Task: estimate the HSE result for nickel boride (Ni2B) [I4/mcm] (at a pressure of 8 GPa).
Answer: computed E_g 0.00 eV
Experimentally, Ni2B (I4/mcm) at ambient pressure has a band gap of 0 eV (metallic, no gap).

Q: What does HSE give for Ga3Al2AsBi4 [Imm2]?
A: The computed E_g is 0.00 eV.

Q: What does r²SCAN give for intermetallic Zn2Cu [P4/nmm] ((001) plane strained biaxially by -3.6%, remaining dimensions unchanged)?
A: The computed E_g is 0.00 eV.

Task: estimate the evGW0@r2SCAN result for B2NP [P-4m2].
Answer: computed E_g 2.35 eV